{"formula": "Al3PBiSb", "sg": "P3m1", "xc": "DFT-PBEsol", "min. optical phonon freq. at Γ (imag. as negative) [cm-1]": 36.76}